Crystal, Theory, ΔE‡ from the separately adsorbed reactants [eV]
CH3OH* + I* -> CH3O* + HI* on Mo (110), RPBE//rev-vdW-DF2, 1.52